| Formula | Space group | Case | Theory | Result |
|---|---|---|---|---|
| AlGa3PAs2Sb | P1 | neutral point defect P_i, 32-atom supercell, elemental reference states | PBEsol | E_f 2.35 eV |
| RuIr(11-20) surface | R-3m | 6.7 Å thick film | PBEsol | average distance from each atom to its closest neighbor 2.566 Å; slab thickness between the outermost nuclei 5.107 Å; shortest interatomic contact 2.547 Å |
| ordered Sn0.5Ge0.5O2(010) surface | Cmmm | 9.8 Å thick film | PBEsol | average distance from each atom to its closest neighbor 1.934 Å; slab thickness between the outermost nuclei 9.020 Å; shortest interatomic contact 1.846 Å |
| K2PtCl6-type rubidium hexachlorotellurate(111) surface | - | 18.3 Å thick film | HSE06@PBE | calculated lowest direct bandgap 3.470 eV |
| ordered Hf0.5Ti0.5B2 | Immm | - | PBE | mass per unit volume 8.010 g/cm³; average distance from each atom to its closest neighbor 2.004 Å; unit-cell parameter a 3.093 Å; b lattice parameter 5.352 Å; cell parameter along the c axis 6.753 Å; mean interatomic distance between titanium and its 12 nearest neighbouring atoms 2.454 Å |
| Hf3Se4Te2 | P-3m1 | point defect As_Te, on 1 of 8 sublattice sites | PBE+D3(BJ) | energy of substitution 0.84 eV |
| GdSb (gadolinium antimonide) | - | (001)-oriented slab, thickness ~9 Å, La replacing the outermost Gd atoms | LDA | average distance from each atom to its closest neighbor 3.060 Å; distance between the outermost atomic planes 6.254 Å; first-neighbor distance from a substitutional site to the film's host atoms 3.060 Å |
| Sn3GeSi2(010) surface | Imm2 | 8.6-Å-thick slab passivated with hydrogen | PBE | surface formation energy with respect to the bulk and H2 molecules 0.333 J/m^2 |